At the HISS + transition-state theory with a kT/h prefactor level, an N vacancy close to the Si3N4/Al0.25Ga0.75N interface for the two polar orientations of Al0.25Ga0.75N (5.9 Å into the Al0.25Ga0.75N from interface 2, the N face, (000-1), of Al0.25Ga0.75N against Si3N4, total charge +1, reaction: the N vacancy + H2 → 2 H on its cations) (remark: one path at one site in one model; not checked against measurements) shows a common logarithm of the zero-point-corrected back-reaction rate in s⁻¹ at 125 °C of -18.0 and a common logarithm of the zero-point-corrected back-reaction rate in s⁻¹ at 400 °C of -5.2.
According to RPBE + transition-state theory with a kT/h prefactor, a Si dangling bond (backed by three Si, a centre of the Pb family) near the interface of SiO2 on Si(001) (model 3) (0.9 Å into the Si from interface 1, total charge 0, reaction: Si-H + H2O → Si-OH + H2) (remark: one path at one site in one model; not checked against measurements) has a common logarithm of the zero-point-corrected back-reaction rate in s⁻¹ at 125 °C of -8.2 and a common logarithm of the zero-point-corrected back-reaction rate in s⁻¹ at 400 °C of 0.7.
At the HSE06 + transition-state theory with a kT/h prefactor level, near-interface O vacancy in HfO2/GaN(0001) (0.8 Å into the amorphous HfO2 from interface 1, the Ga face, (0001), of GaN against HfO2, total charge +1, reaction: H in the O vacancy → the vacancy + H on a nearby anion) (remark: one path at one site in one model; the products have a lower arrangement; not checked against measurements) shows a common logarithm of the zero-point-corrected back-reaction rate in s⁻¹ at 125 °C of 5.9 and a common logarithm of the zero-point-corrected back-reaction rate in s⁻¹ at 400 °C of 9.0.